Simulation summary

[r2SCAN+rVV10] HfCl4 adsorbed on bare bixbyite Y2O3(111), coverage 0.52 per nm², reacted: split into HfCl3 (on O and Y) and Cl (on Y), 1 Hf-Cl bond opened (remark: not checked against measurements; other products may be lower): reactive adsorption energy relative to the gas-phase molecule (negative = exothermic) = -5.44 eV
[RPBE-D3//r2SCAN+rVV10] NF3 on hydroxylated wurtzite ZnO (10-10) with 3.0 on-top OH, 3.0 bridging OH and 3.0 co-adsorbed H2O molecules per nm², coverage 0.75 per nm², reacted: split into NO (with O from the surface, unbound), 2 × F (unbound) and F (on Zn), 3 F-N bonds opened (remark: not checked against measurements; other products may be lower): reactive adsorption energy relative to the gas-phase molecule (negative = exothermic) = -3.65 eV
[ωB97M-V//r2SCAN+rVV10] ZrCp(NMe2)3 adsorbed on β-Si3N4(0001) with 6.0 OH and 6.0 NH per nm², coverage 0.67 per nm², reacted: ZrC11H24N3 (with H from the surface, on O) (remark: not checked against measurements; the surface is metastable, as it has a lower form; other products may be lower): reactive adsorption energy relative to the gas-phase molecule (negative = exothermic) = -1.78 eV
[rev-vdW-DF2] SiF4 adsorbate on the clean (110) surface of molybdenum, coverage 0.89 per nm², reacted: split into SiF3 (on Mo) and F (on Mo), 1 Si-F bond opened (remark: the same calculation in r2SCAN+rVV10 missed its lab check; other products may be lower): reactive adsorption energy relative to the gas-phase molecule (negative = exothermic) = -1.20 eV
[rev-vdW-DF2//r2SCAN+rVV10] C2H4 adsorbate on Si(110) with a complete Si–H termination layer, coverage 0.80 per nm², reacted: C2H5 (with H from the surface, on Si) (remark: not checked against measurements; other products may be lower): reactive adsorption energy relative to the gas-phase molecule (negative = exothermic) = -1.45 eV
[vdW-DF2] SiMeCl3 adsorbed on bare CoSi2(111), ending in a Si-Co-Si trilayer, coverage 0.91 per nm², reacted: split into SiCH3Cl2 (on Co and Si) and Cl (on Co and Si), 1 Si-Cl bond opened (remark: not checked against measurements; other products may be lower): reactive adsorption energy relative to the gas-phase molecule (negative = exothermic) = -0.53 eV
[r2SCAN+rVV10] AlMe3 adsorbed on bare TiN(111), ending in Ti, coverage 1.08 per nm², reacted: split into AlC2H5 (on Ti), CH3 (on Ti) and H (on Ti), 1 Al-C and 1 C-H bonds opened (remark: this method missed its lab check; the slab's magnetism is unchecked; the slab's magnetism is probably much exaggerated; counts from the monomer, though the vapour can be largely dimers; other products may be lower): reactive adsorption energy relative to the gas-phase molecule (negative = exothermic) = -5.53 eV
[RPBE] AsH3/C54-TiSi2(001), clean surface, coverage 0.64 per nm², reacted: split into AsH2 (on Si and Ti) and H (on Si and Ti), 1 As-H bond opened (remark: not checked against measurements; the thin slab distorts; the surface is metastable, as it has a lower form; other products may be lower): reactive adsorption energy relative to the gas-phase molecule (negative = exothermic) = -0.73 eV